Calculated properties

baddeleyite-type HfO2, cobalt at an interstitial site, total magnetic moment 2 μB for q = +1 and 1 μB for q = 0, metastable configuration at q = +1
functional: r²SCAN
remark: the host also self-traps holes; such energies were too low in their lab check
vertical emission energy if radiative (hole capture at charge 0): 2.27 eV